Relaxed structures from a DFT study of an ordered monolayer of the phosphonic acid C6H2F5O3P (R-PO(OH)2 → RPO3H* + ½ H2, R = pentafluorophenyl) on bare Au(111)

They can include metastable forms, forms that only their symmetry keeps from distorting, and reference structures, such as a clean host or a free molecule. Many lattices were held, and may come from another functional. Learned potentials proposed many of the starting structures, and made any amorphous part.

A slab (28 Au, 12 C, 10 F, 2 H, 6 O and 2 P atoms), relaxed in rev-vdW-DF2 with the first 14 atoms held:
60
Lattice="-2.8994 10.0437 0 -4.3491 -2.5109 0 0 0 36" pbc="T T F"
Au -4.349 -0.837 1
Au -1.45 -0.837 1
Au -2.899 1.674 1
Au -4.349 4.185 1
Au -1.45 4.185 1
Au -5.799 6.696 1
Au -2.899 6.696 1
Au -2.899 -1.674 3.367
Au -4.349 0.837 3.367
Au -1.45 0.837 3.367
Au -5.799 3.348 3.367
Au -2.899 3.348 3.367
Au -4.349 5.859 3.367
Au -2.899 8.37 3.367
Au -0.016 0.052 5.744
Au -5.806 5.048 5.735
Au -4.35 7.575 5.734
Au -2.906 0.03 5.776
Au -4.358 2.553 5.764
Au -1.448 2.562 5.773
Au -2.906 5.04 5.776
Au -4.354 -0.776 8.143
Au -1.464 -0.807 8.114
Au -2.926 1.767 8.121
Au -5.808 6.75 8.102
Au -2.921 6.782 8.123
Au -4.374 4.29 8.158
Au -1.475 4.255 8.157
O -3.967 9.253 10.327
O -5.496 1.928 10.386
O -4.553 -0.844 10.478
O -4.738 4.417 10.535
H -3.399 0.49 10.815
O -2.662 1.173 10.77
O -2.82 6.329 10.829
H -3.526 5.61 10.877
P -1.178 0.595 10.952
P -5.66 3.302 11.014
F -5.818 7.661 12.33
C -0.91 0.352 12.729
C -5.437 3.085 12.809
F -2.068 3.409 12.753
F -4.459 5.252 13.119
C -6.857 7.655 13.193
F -3.225 0.522 13.329
C -1.477 4.411 13.446
C -4.869 4.068 13.63
C -1.927 0.339 13.684
C -6.581 7.448 14.542
C -1.295 4.202 14.809
C -1.678 0.133 15.037
C -4.678 3.882 14.998
F -5.312 7.27 14.967
F -1.686 3.043 15.383
C -0.373 -0.08 15.471
C -5.063 2.683 15.592
F -4.1 4.841 15.751
F -2.696 0.142 15.924
F -3.012 9.772 16.773
F -4.876 2.488 16.905

A slab (28 Au, 12 C, 10 F, 2 H, 6 O and 2 P atoms), relaxed in rev-vdW-DF2 with the first 14 atoms held:
60
Lattice="-2.8994 10.0437 0 -4.3491 -2.5109 0 0 0 36" pbc="T T F"
Au -4.349 -0.837 1
Au -1.45 -0.837 1
Au -2.899 1.674 1
Au -4.349 4.185 1
Au -1.45 4.185 1
Au -5.799 6.696 1
Au -2.899 6.696 1
Au -2.899 -1.674 3.367
Au -4.349 0.837 3.367
Au -1.45 0.837 3.367
Au -5.799 3.348 3.367
Au -2.899 3.348 3.367
Au -4.349 5.859 3.367
Au -2.899 8.37 3.367
Au -4.349 -2.481 5.749
Au -2.89 0.032 5.749
Au -1.464 2.552 5.732
Au -4.376 2.549 5.755
Au -2.915 5.047 5.786
Au -5.797 5.064 5.767
Au -4.35 7.584 5.763
Au -4.375 -0.726 8.107
Au -1.491 -0.711 8.145
Au -2.921 1.75 8.119
Au -2.915 6.739 8.129
Au -5.786 6.784 8.089
Au -4.368 4.239 8.183
Au -1.483 4.232 8.167
O -1.19 -0.487 10.346
O -5.827 6.98 10.275
O -4.847 3.878 10.53
O -1.173 3.89 10.595
H -6.227 4.49 10.793
O -2.827 7.405 10.833
O -3.103 2.052 10.864
H -2.397 2.777 10.914
P -2.787 8.992 10.894
P -4.615 2.481 11.115
F -3.528 -0.862 11.975
C -7.022 6.967 12.641
C -4.838 2.642 12.913
F -3.875 4.83 12.879
C -3.714 -1.772 12.95
F -1.451 2.972 13.195
F -3.332 7.352 13.534
C -4.454 3.821 13.567
C -5.393 1.643 13.719
C -2.902 8.621 13.723
C -3.488 -1.36 14.26
F -3.063 -0.1 14.521
C -4.627 4.008 14.935
C -2.706 9.02 15.044
C -5.559 1.797 15.092
C -6.608 7.801 15.315
F -4.239 5.16 15.525
C -5.183 2.989 15.706
F -1.73 3.304 15.831
F -2.94 8.158 16.056
F -3.503 -1.847 16.581
F -5.342 3.15 17.026

A slab (28 Au, 12 C, 10 F, 2 H, 6 O and 2 P atoms), relaxed in rev-vdW-DF2 with the first 14 atoms held:
60
Lattice="-2.8994 10.0437 0 -4.3491 -2.5109 0 0 0 36" pbc="T T F"
Au -4.349 -0.837 1
Au -1.45 -0.837 1
Au -2.899 1.674 1
Au -4.349 4.185 1
Au -1.45 4.185 1
Au -5.799 6.696 1
Au -2.899 6.696 1
Au -2.899 -1.674 3.367
Au -4.349 0.837 3.367
Au -1.45 0.837 3.367
Au -5.799 3.348 3.367
Au -2.899 3.348 3.367
Au -4.349 5.859 3.367
Au -2.899 8.37 3.367
Au -4.349 -2.489 5.727
Au -2.902 0.039 5.726
Au -4.365 2.544 5.771
Au -1.47 2.558 5.753
Au -5.8 5.057 5.767
Au -2.884 5.057 5.797
Au -4.345 7.545 5.762
Au -4.347 -0.798 8.093
Au -1.457 -0.771 8.095
Au -2.888 1.7 8.083
Au -4.371 4.295 8.127
Au -1.491 4.237 8.175
Au -5.811 6.786 8.157
Au -2.918 6.781 8.196
O -2.979 1.742 10.274
O -1.22 4.046 10.422
O -4.437 3.813 10.607
O -2.536 7.136 10.632
O -6.333 7.15 10.625
H -5.415 4.138 10.713
O -4.382 8.907 10.686
H -5.104 8.197 10.801
P -4.289 2.229 10.867
P -2.893 8.546 11.111
F -1.737 1.675 12.626
C -4.111 2.089 12.669
F -4.886 5.659 12.866
C -2.893 8.508 12.929
F -2.087 5.064 12.958
F -2.365 -1.236 13.214
C -2.885 1.857 13.31
C -5.223 2.284 13.498
C -6.028 5.778 13.589
C -4.028 8.619 13.739
C -2.782 1.815 14.701
C -5.142 2.239 14.886
C -5.931 5.669 14.971
C -3.96 8.522 15.127
F -1.58 1.598 15.284
C -3.91 2.003 15.494
F -1.893 4.942 15.646
F -4.738 5.453 15.563
C -2.734 8.298 15.749
F -5.082 8.631 15.87
F -3.814 1.964 16.831
F -2.661 8.193 17.083

A slab (32 Au, 12 C, 10 F, 2 H, 6 O and 2 P atoms), relaxed in rev-vdW-DF2 with the first 16 atoms held:
64
Lattice="7.2484 7.5328 0 -2.8994 5.0219 0 0 0 36" pbc="T T F"
Au 0 1.674 1
Au -1.45 4.185 1
Au 1.45 4.185 1
Au 0 6.696 1
Au 2.899 6.696 1
Au 5.799 6.696 1
Au 1.45 9.207 1
Au 4.349 9.207 1
Au 0 3.348 3.367
Au 2.899 3.348 3.367
Au -1.45 5.859 3.367
Au 1.45 5.859 3.367
Au 4.349 5.859 3.367
Au 2.899 8.37 3.367
Au 5.799 8.37 3.367
Au 4.349 10.881 3.367
Au 1.404 2.454 5.749
Au -0.039 4.986 5.729
Au 5.747 10.003 5.733
Au 2.865 4.972 5.751
Au 1.411 7.507 5.751
Au 4.319 7.487 5.756
Au 7.187 7.486 5.755
Au 2.832 10.01 5.794
Au -0.083 1.651 8.094
Au -1.523 4.105 8.09
Au 1.403 4.142 8.095
Au -0.052 6.597 8.08
Au 2.859 6.64 8.119
Au 4.27 9.136 8.132
Au 5.724 6.635 8.192
Au 1.392 9.143 8.191
O -0.171 1.66 10.424
O 0.093 6.549 10.384
O 6.045 6.796 10.452
O 1.123 8.945 10.45
H -0.874 5.334 10.737
H 0.817 2.855 10.828
O -1.607 4.618 10.771
O 1.549 3.566 10.91
P 7.087 7.755 10.979
P 0.11 7.965 10.999
F 2.559 6.679 12.036
F 4.749 9.022 12.29
C 0.503 7.669 12.743
C 6.832 7.957 12.763
C 1.707 7.008 13.03
C 5.666 8.609 13.19
F -1.259 4.414 13.451
F 1.397 3.598 13.658
C 2.577 2.955 13.829
C -2.414 5.05 13.757
C 2.066 6.656 14.326
C 5.413 8.862 14.533
F 3.229 6.01 14.565
F 4.281 9.497 14.91
C 0.254 0.276 15.108
C 0.017 7.634 15.137
C 1.214 6.965 15.387
C 6.337 8.465 15.499
F -1.749 4.904 16.035
F 2.091 2.924 16.156
F 1.548 6.62 16.64
F 6.1 8.708 16.796

A slab (32 Au, 12 C, 10 F, 2 H, 6 O and 2 P atoms), relaxed in rev-vdW-DF2 with the first 16 atoms held:
64
Lattice="-5.7988 5.0219 0 -5.7987 -5.0219 0 0 0 36" pbc="T T F"
Au -5.799 -3.348 1
Au -10.148 -0.837 1
Au -7.248 -0.837 1
Au -4.349 -0.837 1
Au -1.45 -0.837 1
Au -8.698 1.674 1
Au -5.799 1.674 1
Au -2.899 1.674 1
Au -8.698 -1.674 3.367
Au -5.799 -1.674 3.367
Au -2.899 -1.674 3.367
Au -10.148 0.837 3.367
Au -7.248 0.837 3.367
Au -4.349 0.837 3.367
Au -1.45 0.837 3.367
Au -5.799 3.348 3.367
Au -4.352 -2.546 5.739
Au -5.807 -0.031 5.73
Au -4.349 2.473 5.741
Au -5.808 4.99 5.731
Au -7.268 -2.531 5.775
Au -8.701 -0.024 5.757
Au -2.899 -0.026 5.761
Au -7.268 2.49 5.775
Au -5.809 -3.411 8.12
Au -10.177 -0.905 8.112
Au -7.245 -0.914 8.124
Au -4.381 -0.903 8.114
Au -1.442 -0.914 8.132
Au -5.806 1.61 8.12
Au -8.744 1.625 8.152
Au -2.942 1.619 8.16
O -7.108 -0.467 10.31
O -1.288 -0.537 10.339
O -8.909 1.416 10.514
O -3.036 1.403 10.522
H -9.233 -1.954 10.941
H -3.48 -1.949 10.949
O -9.524 -0.991 10.972
O -3.738 -0.976 10.968
P -8.345 0.082 11.008
P -2.522 0.052 11.017
F -5.77 1.253 12.047
F -6.59 -2.808 12.163
C -7.863 0.318 12.741
C -2.036 0.262 12.755
C -6.604 0.864 13.035
C -7.009 -3.684 13.105
F -3.128 -1.728 13.532
F -9.938 -0.473 13.647
C -2.371 -0.631 13.778
C -8.683 0.004 13.83
C -6.164 1.042 14.343
C -6.574 -3.475 14.41
F -4.934 1.544 14.591
F -5.787 -2.419 14.711
C -1.937 -0.452 15.09
C -8.268 0.186 15.148
C -1.139 0.645 15.409
C -6.999 0.701 15.406
F -2.281 -1.336 16.05
F -9.091 -0.122 16.17
F -6.513 -4.194 16.669
F -6.586 0.879 16.67

A slab (32 Au, 12 C, 10 F, 2 H, 6 O and 2 P atoms), relaxed in rev-vdW-DF2 with the first 16 atoms held:
64
Lattice="0 10.0437 0 -5.7987 0 0 0 0 36" pbc="T T F"
Au -2.899 1.674 1
Au 0 1.674 1
Au -4.349 4.185 1
Au -1.45 4.185 1
Au -2.899 6.696 1
Au 0 6.696 1
Au -4.349 9.207 1
Au -1.45 9.207 1
Au -4.349 0.837 3.367
Au -1.45 0.837 3.367
Au -2.899 3.348 3.367
Au 0 3.348 3.367
Au -4.349 5.859 3.367
Au -1.45 5.859 3.367
Au -2.899 8.37 3.367
Au 0 8.37 3.367
Au -2.911 0.099 5.744
Au -1.445 2.609 5.73
Au -2.903 5.134 5.743
Au -1.443 7.624 5.75
Au -5.792 0.096 5.751
Au -4.357 2.623 5.76
Au -5.784 5.125 5.758
Au -4.366 7.643 5.786
Au -2.886 1.828 8.121
Au -0.013 1.859 8.091
Au -1.45 4.342 8.113
Au -2.899 6.866 8.142
Au -1.46 9.362 8.121
Au -4.315 4.346 8.151
Au -0.036 6.877 8.162
Au -4.335 9.37 8.18
O -0.196 1.548 10.264
O -0.206 6.328 10.363
O -4.137 4.503 10.506
O -4.369 9.564 10.583
O -3.587 6.932 10.941
P -4.861 0.887 11.048
H -3.824 2.844 11.046
P -4.728 5.818 11.022
H -3.908 7.885 10.958
O -3.612 1.865 11.146
F -1.438 9.317 11.698
F -1.326 4.401 12.159
C -5.613 0.714 12.691
C -5.118 5.549 12.774
C -1 10.014 12.77
C -0.497 4.87 13.118
F -3.102 6.546 13.602
C -5.219 1.4 13.843
C -4.294 5.95 13.832
F -4.09 2.15 13.863
F -2.949 9.312 13.947
C -1.779 9.983 13.922
C -0.858 4.64 14.442
F -2 3.981 14.735
C -0.168 1.359 15.019
C -1.361 0.64 15.053
C -4.64 5.74 15.166
C -0.034 5.09 15.474
F -5.557 2.033 16.113
F -2.113 0.628 16.165
F -3.816 6.143 16.153
F -0.382 4.884 16.752

A slab (32 Au, 12 C, 10 F, 2 H, 6 O and 2 P atoms), relaxed in rev-vdW-DF2 with the first 16 atoms held:
64
Lattice="-5.7988 10.0437 0 -4.3491 -2.5109 0 0 0 36" pbc="T T F"
Au -4.349 -0.837 1
Au -1.45 -0.837 1
Au -5.799 1.674 1
Au -2.899 1.674 1
Au -7.248 4.185 1
Au -4.349 4.185 1
Au -8.698 6.696 1
Au -5.799 6.696 1
Au -2.899 -1.674 3.367
Au -4.349 0.837 3.367
Au -1.45 0.837 3.367
Au -5.799 3.348 3.367
Au -2.899 3.348 3.367
Au -7.248 5.859 3.367
Au -4.349 5.859 3.367
Au -5.799 8.37 3.367
Au -2.905 0.006 5.72
Au -1.458 2.524 5.729
Au -7.26 7.516 5.746
Au -5.798 10.028 5.725
Au -7.241 2.532 5.8
Au -4.35 2.53 5.777
Au -8.683 5.013 5.755
Au -5.778 5.013 5.769
Au -4.342 -0.85 8.101
Au -1.46 -0.836 8.117
Au -5.755 1.634 8.131
Au -2.863 1.615 8.099
Au -8.714 6.734 8.098
Au -5.803 6.718 8.101
Au -7.223 4.175 8.151
Au -4.334 4.176 8.168
O -7.019 4.786 10.325
O -9.007 6.497 10.272
O -5.796 1.201 10.504
O -3.972 4.336 10.534
O -3.203 1.909 10.699
H -4.182 1.664 10.779
P -2.846 3.441 11.036
P -8.285 5.349 10.973
H -4.614 5.762 11.054
O -4.973 6.692 11.23
F -7.395 8.203 11.651
C -7.859 6.045 12.599
C -7.464 7.387 12.72
C -2.813 3.494 12.849
F -4.788 0.642 12.987
F -5.191 3.76 12.953
C -5.985 0.825 13.592
C -3.997 3.644 13.582
C -7.898 5.299 13.78
F -3.904 6.5 13.764
C -7.111 7.942 13.947
F -6.709 9.231 14.027
C -5.978 0.849 14.985
C -4.014 3.676 14.972
C -7.582 5.839 15.024
C -7.171 7.168 15.105
F -5.176 3.839 15.637
F -4.82 0.711 15.664
C -2.822 3.538 15.68
F -7.672 5.088 16.14
F -6.833 7.703 16.291
F -2.825 3.573 17.019

A slab (20 Au, 6 C, 5 F, 1 H, 3 O and 1 P atoms), relaxed in rev-vdW-DF2 with the first 10 atoms held:
36
Lattice="-1.4497 7.5328 0 -4.3491 -2.5109 0 0 0 36" pbc="T T F"
Au -4.349 -0.837 1
Au -1.45 -0.837 1
Au -2.899 1.674 1
Au -4.349 4.185 1
Au -1.45 4.185 1
Au -2.899 -1.674 3.367
Au -4.349 0.837 3.367
Au -1.45 0.837 3.367
Au -2.899 3.348 3.367
Au -1.45 5.859 3.367
Au -4.329 2.488 5.722
Au -1.417 2.487 5.739
Au -2.879 5.007 5.738
Au -2.867 -0.029 5.76
Au -5.782 5.011 5.783
Au -4.362 -0.86 8.131
Au -2.885 1.665 8.127
Au -4.303 4.108 8.132
Au -1.421 4.161 8.137
Au -2.874 6.639 8.153
O -4.053 -0.505 10.338
O -2.978 6.394 10.541
O -4.748 4.646 10.931
H -1.379 6.913 10.925
P -2.966 -1.33 11.019
F -2.179 1.294 12.144
C -3.044 -0.841 12.765
C -2.669 0.468 13.097
F -5.409 4.629 13.583
C -3.537 -1.636 13.804
C -2.771 0.968 14.39
F -2.393 2.233 14.673
C -3.646 -1.159 15.11
C -3.264 0.147 15.405
F -4.144 -1.949 16.084
F -3.373 0.618 16.657

A slab (20 Au, 6 C, 5 F, 1 H, 3 O and 1 P atoms), relaxed in rev-vdW-DF2 with the first 10 atoms held:
36
Lattice="-1.4497 7.5328 0 -4.3491 -2.5109 0 0 0 36" pbc="T T F"
Au -4.349 -0.837 1
Au -1.45 -0.837 1
Au -2.899 1.674 1
Au -4.349 4.185 1
Au -1.45 4.185 1
Au -2.899 -1.674 3.367
Au -4.349 0.837 3.367
Au -1.45 0.837 3.367
Au -2.899 3.348 3.367
Au -1.45 5.859 3.367
Au -4.321 2.492 5.721
Au -1.416 2.492 5.74
Au -2.873 5.011 5.732
Au -2.871 -0.026 5.765
Au -5.785 5.01 5.779
Au -4.331 -0.853 8.147
Au -2.877 1.698 8.121
Au -4.297 4.141 8.13
Au -1.397 4.169 8.132
Au -2.844 6.651 8.138
O -3.164 6.35 10.367
O -4.237 -0.563 10.531
O -2.487 1.223 10.839
H -1.509 1.469 10.873
P -2.807 -0.341 11.008
F -1.798 6.553 12.718
C -2.726 -0.67 12.795
F -0.726 2.193 13.134
C -2.956 6.548 13.414
C -3.853 -0.633 13.624
C -2.867 6.251 14.771
C -3.787 -0.923 14.985
F -1.673 5.962 15.329
C -2.564 -1.257 15.562
F -0.554 1.618 15.744
F -3.939 5.993 16.87

A slab (20 Au, 6 C, 5 F, 1 H, 3 O and 1 P atoms), relaxed in rev-vdW-DF2 with the first 10 atoms held:
36
Lattice="-1.4497 7.5328 0 -4.3491 -2.5109 0 0 0 36" pbc="T T F"
Au -4.349 -0.837 1
Au -1.45 -0.837 1
Au -2.899 1.674 1
Au -4.349 4.185 1
Au -1.45 4.185 1
Au -2.899 -1.674 3.367
Au -4.349 0.837 3.367
Au -1.45 0.837 3.367
Au -2.899 3.348 3.367
Au -1.45 5.859 3.367
Au -4.322 2.489 5.736
Au -5.783 5.009 5.742
Au -2.886 4.998 5.719
Au -2.889 -0.016 5.785
Au -1.421 2.48 5.76
Au -2.917 1.625 8.119
Au -4.323 4.152 8.144
Au -1.446 4.175 8.114
Au -2.86 6.613 8.143
Au -4.33 -0.916 8.163
O -2.665 2.092 10.308
O -4.455 -0.96 10.49
H -2.801 -0.382 11.107
P -1.524 1.424 11.062
O -1.85 -0.123 11.28
F -3.135 3.844 12.283
C -1.402 2.226 12.687
C -2.13 3.372 13.045
F -3.999 -1.789 13.275
C -0.386 1.818 13.564
C -1.838 4.09 14.207
F -2.545 5.19 14.525
C -4.423 0.01 14.722
C -0.803 3.668 15.039
F -3.425 -0.395 15.53
F -4.858 1.851 16.152
